1. Ca2ZnGa in P4/mmm, no. 123: r2SCAN V_zz(Ca) -0.89 ×10²¹ V/m², (V_xx − V_yy)/V_zz at the Ca site 0.39, absolute value of eQV_zz/h at the calcium nucleus 0.878 MHz, Ca NQR frequency ν_NQR (highest line) 0.185 MHz, V_zz(Zn) -1.47 ×10²¹ V/m², (V_xx − V_yy)/V_zz at the Zn site 0.00
2. CuScTe2 in P2/m, no. 10: r2SCAN+rVV10 V_zz(Cu) -0.44 ×10²¹ V/m², (V_xx − V_yy)/V_zz at the Cu site 0.57, absolute value of eQV_zz/h at the copper nucleus 2.33 MHz, Cu NQR frequency ν_NQR (highest line) 1.23 MHz
3. Pt5Zn4Ga in P4/mmm, no. 123: r2SCAN V_zz(Ga) -4.23 ×10²¹ V/m², (V_xx − V_yy)/V_zz at the Ga site 0.00, absolute value of eQV_zz/h at the gallium nucleus 17.5 MHz, Ga NQR frequency ν_NQR (highest line) 8.75 MHz
4. wadeite-type K2TiSi3O9: r2SCAN V_zz(K) 2.99 ×10²¹ V/m², (V_xx − V_yy)/V_zz at the K site 0.00, absolute value of eQV_zz/h at the potassium nucleus 4.35 MHz, K NQR frequency ν_NQR (highest line) 2.18 MHz, V_zz(Ti) -0.91 ×10²¹ V/m², (V_xx − V_yy)/V_zz at the Ti site 0.00
5. Sc4CuC2S in P-6m2, no. 187: r2SCAN V_zz(Cu) 7.25 ×10²¹ V/m², (V_xx − V_yy)/V_zz at the Cu site 0.00, absolute value of eQV_zz/h at the copper nucleus 38.6 MHz, Cu NQR frequency ν_NQR (highest line) 19.3 MHz, V_zz(C) 0.52 ×10²¹ V/m², (V_xx − V_yy)/V_zz at the C site 0.00
6. V7Ni6 in R-3m, no. 166: r2SCAN V_zz(Ni) 0.81 ×10²¹ V/m², (V_xx − V_yy)/V_zz at the Ni site 0.48, absolute value of eQV_zz/h at the nickel nucleus 3.17 MHz, Ni NQR frequency ν_NQR (highest line) 1.64 MHz
7. RbLu2CuSe3S in Cmcm, no. 63: r2SCAN V_zz(Rb) -1.75 ×10²¹ V/m², (V_xx − V_yy)/V_zz at the Rb site 0.06, absolute value of eQV_zz/h at the rubidium nucleus 5.66 MHz, Rb NQR frequency ν_NQR (highest line) 2.83 MHz, V_zz(Lu) 2.14 ×10²¹ V/m², (V_xx − V_yy)/V_zz at the Lu site 0.01
8. SrRhGa4 in Cmcm, no. 63: r2SCAN V_zz(Sr) 3.58 ×10²¹ V/m², (V_xx − V_yy)/V_zz at the Sr site 0.29, absolute value of eQV_zz/h at the strontium nucleus 26.4 MHz, Sr NQR frequency ν_NQR (highest line) 4.38 MHz, V_zz(Rh) 2.89 ×10²¹ V/m², (V_xx − V_yy)/V_zz at the Rh site 0.34
9. La5CuAg4 in P4/mmm, no. 123: r2SCAN V_zz(Cu) 0.38 ×10²¹ V/m², (V_xx − V_yy)/V_zz at the Cu site 0.00, absolute value of eQV_zz/h at the copper nucleus 2.00 MHz, Cu NQR frequency ν_NQR (highest line) 1.00 MHz
10. LiAgC2 in P-6m2: r2SCAN V_zz(C) -4.86 ×10²¹ V/m², (V_xx − V_yy)/V_zz at the C site 0.00
11. C15H17Br2FeN2O3 in P-1, no. 2: r2SCAN+rVV10 V_zz(Fe) 2.92 ×10²¹ V/m², (V_xx − V_yy)/V_zz at the Fe site 0.93
12. La2Y2Co in C2/m, no. 12: r2SCAN V_zz(Co) 2.06 ×10²¹ V/m², (V_xx − V_yy)/V_zz at the Co site 0.98, absolute value of eQV_zz/h at the cobalt nucleus 20.9 MHz, Co NQR frequency ν_NQR (highest line) 4.01 MHz
13. Ti2Fe2Ir2GaAl in P-4m2, no. 115: r2SCAN V_zz(Fe) -0.057 ×10²¹ V/m², (V_xx − V_yy)/V_zz at the Fe site 0.53, V_zz(Ga) 0.141 ×10²¹ V/m², (V_xx − V_yy)/V_zz at the Ga site 0.00, absolute value of eQV_zz/h at the gallium nucleus 0.585 MHz, Ga NQR frequency ν_NQR (highest line) 0.292 MHz
14. Ca2SbSe in C2/m, no. 12: r2SCAN+rVV10 V_zz(Ca) -0.85 ×10²¹ V/m², (V_xx − V_yy)/V_zz at the Ca site 0.52, absolute value of eQV_zz/h at the calcium nucleus 0.841 MHz, Ca NQR frequency ν_NQR (highest line) 0.175 MHz, V_zz(Sb) -31.1 ×10²¹ V/m², (V_xx − V_yy)/V_zz at the Sb site 0.64
15. SrCu6Ga6 in Immm, no. 71: r2SCAN V_zz(Sr) -2.21 ×10²¹ V/m², (V_xx − V_yy)/V_zz at the Sr site 0.54, absolute value of eQV_zz/h at the strontium nucleus 16.3 MHz, Sr NQR frequency ν_NQR (highest line) 2.65 MHz
16. GeTe2 in Ibam: r2SCAN+rVV10 V_zz(Ge) 0.88 ×10²¹ V/m², (V_xx − V_yy)/V_zz at the Ge site 0.55, absolute value of eQV_zz/h at the germanium nucleus 4.18 MHz, Ge NQR frequency ν_NQR (highest line) 0.680 MHz, V_zz(Te) -62.7 ×10²¹ V/m², (V_xx − V_yy)/V_zz at the Te site 0.34
17. Zn2Fe(PO4)2·4H2O in P21/c: r2SCAN+U V_zz(Zn) 2.86 ×10²¹ V/m², (V_xx − V_yy)/V_zz at the Zn site 0.44, absolute value of eQV_zz/h at the zinc nucleus 8.43 MHz, Zn NQR frequency ν_NQR (highest line) 2.44 MHz, V_zz(Fe) 21.0 ×10²¹ V/m², (V_xx − V_yy)/V_zz at the Fe site 0.17
18. C13H21BrMgO in P-1, no. 2: r2SCAN+rVV10 V_zz(Mg) -3.73 ×10²¹ V/m², (V_xx − V_yy)/V_zz at the Mg site 0.52, absolute value of eQV_zz/h at the magnesium nucleus 17.9 MHz, Mg NQR frequency ν_NQR (highest line) 5.14 MHz, V_zz(O) -18.5 ×10²¹ V/m², (V_xx − V_yy)/V_zz at the O site 0.79
19. FrSn2Cl5 in I4/mcm, no. 140: r2SCAN+rVV10 V_zz(Fr) -0.75 ×10²¹ V/m², (V_xx − V_yy)/V_zz at the Fr site 0.00, V_zz(Sn) 14.6 ×10²¹ V/m², (V_xx − V_yy)/V_zz at the Sn site 0.77
20. SrCuV2O7 in Pnma, no. 62: r2SCAN+U V_zz(Sr) -4.67 ×10²¹ V/m², (V_xx − V_yy)/V_zz at the Sr site 0.49, absolute value of eQV_zz/h at the strontium nucleus 34.4 MHz, Sr NQR frequency ν_NQR (highest line) 5.62 MHz, V_zz(Cu) -19.3 ×10²¹ V/m², (V_xx − V_yy)/V_zz at the Cu site 0.00
21. VF5 in Pnma: r2SCAN+rVV10 V_zz(V) -7.05 ×10²¹ V/m², (V_xx − V_yy)/V_zz at the V site 0.57, absolute value of eQV_zz/h at the vanadium nucleus 8.86 MHz, V NQR frequency ν_NQR (highest line) 1.83 MHz
22. Li2NiPdH6 in Fm-3m, no. 225: r2SCAN V_zz(Li) 0.00 ×10²¹ V/m², V_zz(Ni) 0.00 ×10²¹ V/m², V_zz(Pd) 0.00 ×10²¹ V/m², V_zz(H) 1.20 ×10²¹ V/m², (V_xx − V_yy)/V_zz at the H site 0.00, absolute value of eQV_zz/h at the hydrogen nucleus 0.083 MHz
23. La4Sn2P in C2/m: r2SCAN V_zz(Sn) 18.6 ×10²¹ V/m², (V_xx − V_yy)/V_zz at the Sn site 0.45, V_zz(P) 2.10 ×10²¹ V/m², (V_xx − V_yy)/V_zz at the P site 0.20
24. CaNi2RuO6 in R3, no. 146: r2SCAN+U V_zz(Ca) 2.52 ×10²¹ V/m², (V_xx − V_yy)/V_zz at the Ca site 0.09, absolute value of eQV_zz/h at the calcium nucleus 2.49 MHz, Ca NQR frequency ν_NQR (highest line) 0.533 MHz, V_zz(Ru) -3.20 ×10²¹ V/m², (V_xx − V_yy)/V_zz at the Ru site 0.87